We ran LDA+U on the (11-20) face of CuSiSm (#194) (film 4.1 angstroms in thickness) and found that its net magnetization is 2.14 μB per atom. When Y2CoZn (P4/mmm) is calculated with DFT (PBEsol) (remark: without LO-TO splitting), the maximum zone-center phonon frequency (no LO-TO splitting) is 186 1/cm.